shorted thin-film capacitor of wurtzite-structured Ga$_{0.67}$Sc$_{0.33}$N(0001) with Al-terminated RuAl(001) as top and bottom electrodes, 8 cation monolayers, alloy ordered with zigzag chains of the minor cation, misfit taken up by straining the CsCl-type RuAl, atomically abrupt interfaces, no domain walls | r2SCAN+rVV10 (remark: this method missed its lab check; includes any change in the interface's bonding) | Δφ$_{Bn}$ on switching P from pointing toward the electrode to pointing away from it: 0.21 eV | λ$_{eff}$ of the electrode/film interface: 0.008 Å
amorphous SiO$_2$ with a surface OH density of 4.1 nm⁻², reaction O-H* + O-Ti(OEt)3* → (O)2Ti(OEt)2* + EtOH (later ligand exchange; following O-H* + Ti(OEt)4 → O-Ti(OEt)3* + EtOH; the grafted Ti is bonded to one O of the surface), periodic cell with a 1.45 nm² cross section | r2SCAN+rVV10 (remark: one patch of a glass that a learned potential made) | TS bond length of the new H-O bond: 1.25 Å | TS bond length of the new Ti-O bond: 2.25 Å | TS bond length of the scissile O-H bond: 1.17 Å | TS bond length of the scissile Ti-O bond: 1.98 Å | TS imaginary frequency (lower bound): 668 cm-1
the reaction CH3* → CH2* + H* on Si-terminated NbSi2(10-12) precovered with 7.8 CH3 per nm², 1.53 nm² cell | r2SCAN+rVV10//rev-vdW-DF2 (remark: not checked against measurements; the surface itself rearranges; the layer rearranges into a higher form than its reference, and a lower one may exist; an adsorbed state may be short-lived; may include a further rebuilding of the surface) | energy of reaction with all species adsorbed separately: -0.28 eV
reaction Me-amd* → CH3CNCH3* + CH3N* on Co/Si-terminated CoSi2(110), Me-amd: N,N'-dimethylacetamidinate | harmonic transition-state theory on r2SCAN+rVV10//rev-vdW-DF2 (remark: the same calculation in rev-vdW-DF2 missed its lab check on barriers) | log10(k$_f$/s⁻¹) at 200 °C: 5.4 | log10(k$_f$/s⁻¹) at 300 °C: 6.6 | log10(k$_f$/s⁻¹) at 400 °C: 7.4 | log10 of the reverse reaction rate per site in s⁻¹ at unit coverages and 300 °C: -1.1
Ge(111), with one H on each top Ge atom, after adsorbing 2.4 HCl per nm², 1.25 nm² cell | r2SCAN+rVV10 (remark: a rebuilt layer, which a real surface needn't reach; this method missed its lab check on level shifts) | VBM of the upper half of the slab vs. vacuum: -5.31 eV | LUMO energy of the top half of the slab with respect to the vacuum level: -4.41 eV
rutile TiO2 with 3 P for Ti and 1 Li for Ti in 16 formula units, lowest arrangement found, stress-free, space group P1, the ideal rutile cell's axes a ≤ b | GGA-PBEsol (remark: the same calculation in PBEsol on the r2SCAN+rVV10 structure missed its lab check; the rutile cell can't hold a distortion that may lower it) | high-frequency dielectric constant along a: 5.24 | ε$_∞$ (E ∥ b): 5.28 | clamped-ion dielectric constant in the c direction: 6.39
CH$_3$* on CO-precovered Ru(10$\bar{1}$5), 8.9 CO nm⁻², simulation cell of 1.35 nm² in the surface plane | rev-vdW-DF2 (remark: this method missed its lab check on clean surfaces; the layer rearranges into a higher form than its reference, and a lower one may exist; the search may have missed a lower arrangement of the layer) | adsorption energy E$_{ads}$ (negative = bound): -2.11 eV | change in E$_{ads}$ with respect to the pristine surface (positive = less strongly bound): 0.51 eV
($\bar{1}$11)-oriented monoclinic ZrO$_2$ after surface hydroxylation (4.5 × 10¹⁴ OH/cm² in bridging sites), surface Zr atom (bonded to 8 O; 1.9 Å below the adsorbate-free surface's top heavy atom) beside intact adsorbed BCl3, surface concentration Γ = 0.75 nm⁻² | r2SCAN+rVV10 (remark: a bond of the surface opens) | length of the shortest zirconium–oxygen bond: 2.08 Å | maximum bond distance r$_{max}$(Zr–O): 2.32 Å
Pd2Si in P-62m, Mo migration by the interstitial mechanism | RPBE on r2SCAN geometries (remark: not checked against measurements; a lower, disordered structure isn't counted; the whole cell distorts, so it may depend on the cell's size) | activation energy for migration within the (001) plane: 1.83 eV | transition-state solution energy of Mo, highest saddle, vs. elemental bulk Mo: 3.88 eV
amorphous Al2O3 on amorphous InGaZn4O7, added N atom (bonded to 4 Al at 1.84 to 1.86 Å; 2.1 Å into the amorphous Al2O3 from the interface) at an O vacancy with 2 N in place of 2 O beside it (charge 0; 0.7 Å into the amorphous Al2O3 from the interface) in a stack | HSE (remark: one small model of the interface; includes a wider rearrangement of the stack; atoms move off their sites) | ground-state IAO charge of N: -1.16 e
O interstitial in amorphous In-Zn-O (In:Zn = 2:1) | HISS (remark: a learned potential made the glass; not checked against measurements, and a related check on crystals missed) | site-to-site standard deviation of the charge transition level ε(0/-2) relative to the VBM: 0.16 eV
MgAl2O4 spinel in Fd-3m, Si on Mg's site | r²SCAN | number of unpaired electrons in the +2 charge state: 0.0 | number of unpaired electrons in the +1 charge state: 1 | number of unpaired electrons in the 0 charge state: 0.0
beta-Si$_3$N$_4$, cadmium substituting for silicon, charge -1, spin 1/2, about Cs symmetry, nucleus: Si with 4 N at 1.72 to 1.73 Å, 1.73 Å from the atom with the most spin, the lower in isotropic coupling's size of 2 such | HSE (remark: the isotropic part lacks core polarization) | ²⁹Si A-tensor principal component of least magnitude: 27.3 MHz | ²⁹Si hyperfine parameter A$_2$ (principal values ordered by magnitude): 27.5 MHz | largest-magnitude principal value of the ²⁹Si hyperfine tensor: 29.0 MHz
gas-phase oxidative addition of SiH$_2$Cl$_2$ to the acetylacetonate complex Rh(C$_2$H$_4$)$_2$(acac), yielding RhH(SiHCl$_2$)(C$_2$H$_4$)$_2$(acac), acac: acetylacetonate | ωB97X-D3(BJ) (remark: a species has a lower, rearranged form) | d(Si–H) of the broken bond in the product: 2.47 Å | BO_Mayer(Si–H) of the broken bond in the product: 0.06 | product Rh-Si bond length (bond formed by the reaction): 2.27 Å | Mayer's bond order for the new rhodium-silicon bond in the reaction product: 0.97 | product Rh-H bond length (bond formed by the reaction): 1.53 Å | Mayer's bond order for the new rhodium-hydrogen bond in the reaction product: 0.81
a shorted capacitor of polar (Pca21) ZrO2 (001) between B-ended TiB2(0001) electrodes, 8 cation planes thick, AlB2-type TiB2 strained to fit the film, abrupt single-domain model, polarization counted from cubic fluorite | TASK on r2SCAN+rVV10 geometries (remark: the same calculation in HSE06 missed its lab check) | electron barrier height for polarization directed away from the interface: 1.86 eV | n-type Schottky barrier with polarisation pointing towards the interface: 2.62 eV | hole Schottky barrier height with polarization pointing away from the interface: 3.30 eV | Φ$_p$ (P pointing toward the interface): 2.54 eV
carbon-doped GaAlAs$_2$ (P-4m2) containing 6.8×10²⁰ cm⁻³ of substitutional C_As (3.12% of that sublattice), ordered alloy supercell, periodic charge-neutral doping, pristine r2SCAN lattice constants, SOC not included | r²SCAN (remark: not checked against measurements) | calculated E$_g$ (undoped host): 1.448 eV
slab model of the orthorhombic Pca21 HfO$_2$ (111) surface (free-standing, 10 cation layers), P along [001], double-sided H$_2$O adsorption (4 per face) with 1 H⁺ removed at P+ and re-adsorbed at P−, all per 45 Å² cell | LDA on r2SCAN+rVV10 geometries (remark: not checked against measurements) | surface formation energy (mean of both faces, relative to the crystal and free H2O at 0 K): -0.74 J m-2 | formation energy relative to monoclinic P21/c bulk and gas-phase H$_2$O at 0 K: -55.6 meV per cation | parent-crystal ΔE vs. bulk monoclinic (P21/c): 48.6 meV per cation | energy change per cell on H$_2$O uptake, relative to the bare film (negative if favourable): -14.615 eV
bixbyite In2O3 in Ia-3, Er on In's site, C2-symmetric In site, charge +2, no free-carrier scattering, 1e20 defects/cm³ | r2SCAN + T-matrix and Boltzmann transport (remark: this method missed its lab check on dopants that give free carriers; the defect's scattering is probably a little low) | relative decrease in lattice thermal conductivity κ$_L$ at 300 K: 20 % | Δ(1/κ) at 300 K: 18 m K/kW
amorphous indium gallium zinc oxide with an atomic ratio of In:Ga:Zn = 1:4:1, metal atom (of those within 4 Å) whose 1s level changes most at an O vacancy (charge +2) | r²SCAN (remark: such values missed their lab check; a learned potential made the glass; most sites include a lasting rearrangement of the glass) | maximum magnitude of C_Q(⁷¹Ga) over 21 such Ga sites: 62.4 MHz | 1σ spread of the ⁷¹Ga NQCC (C_Q, absolute value) across 21 Ga-occupied sites: 14.2 MHz | mean absolute value of the quadrupole coupling C_Q of ⁷¹Ga at the 16 sites bonded to 4 O atoms: 24.6 MHz | mean absolute value of the quadrupole coupling C_Q of ⁷¹Ga at the 4 sites bonded to 5 O atoms: 15.8 MHz
the aqueous reaction H2O + GeH(GeH3)(SiH3)2 → H2 + Ge(OH)(GeH3)(SiH3)2, undissociated molecules at 1 mol/L in pure water, no explicit solvent | DLPNO-CCSD(T)/CBS//B3LYP-D4 plus ωB97M-V/SMD solvation (remark: checked against only a few measurements) | Gibbs free energy of reaction at 25 °C: 17.6 kJ/mol
Al$_2$SiO$_5$ (amorphous), reaction Si-O + H2 → Si-H + H-O of one molecule with one Si-O bond, at one 1.61 Å bond selected for low product energy, attacked Si coordinated by 4 O, leaving O by 1 Si and 1 Al, Si–O–Al angle 113° | PBE0-D3(BJ) on r2SCAN+rVV10 geometries (remark: barely checked against measurements; a learned potential made the glass; other bonds change too; probably about 0.2 eV too low, to judge by coupled cluster on molecules; the search is unsure in glasses with a metal; the highest of 2 saddles) | energy of the activated complex relative to the free gas and the bare glass: 1.63 eV | E$_{act}$ with respect to the molecule's most favorable state next to the bond: 1.84 eV
sapphire (Al$_2$O$_3$), pair made of carbon substituting for aluminum and silicon substituting for aluminum, charge -1, spin 1/2, about C1 symmetry, nucleus: O with 3 Al at 1.76 to 1.84 Å, 2.29 Å from the atom with the most spin | HSE | ¹⁷O isotropic hyperfine coupling constant: -73.7 MHz | A$_{dip}$(¹⁷O) (A∥ = A$_{iso}$ + 2A_dip): -16.1 MHz | ¹⁷O quadrupole coupling constant: 3.05 MHz | nuclear quadrupole coupling asymmetry η: 0.58 | ∫(ρ↑ − ρ↓) dV over the atom's Voronoi cell: 0.093 electrons | atomic s spin population ρ$_s$ (PAW sphere): 0.009 electrons
HfAl$_2$O$_5$ (amorphous), one triplet O2 molecule, guest in the most stable position of one cell, its centre 1.35 Å from the nearest atom of the empty glass, nearest guest–host pair O–Al at 2.11 Å | r2SCAN on r2SCAN+rVV10 geometries (remark: not checked against measurements; a learned potential made the glass; bonds of the glass change; the search can miss sites where the gas takes an electron or reacts) | solution energy (relative to the free gas, negative if bound): 1.71 eV
aqueous [Zr(C$_3$H$_7$NO$_2$)(OH)$_4$(H$_2$O)] complex, distorted octahedral, singlet, ligand bound by 1 carboxyl O, protonated at amine N; ligand, in any protonation state: β-alaninate | B3LYP-D4/C-PCM with no outer waters | maximum harmonic frequency ω$_{max}$: 3848 cm-1